ilmenite zinc metastannate, Be atom occupying a Sn lattice site (Be$_{Sn}$), 1 of 8 replaced
functional: PBEsol+SOC
total magnetic moment per cell: 1.998 μB
largest on-site spin moment: 0.252 μB
maximum absolute site-resolved orbital moment m$_{orb}$: 0.008 μB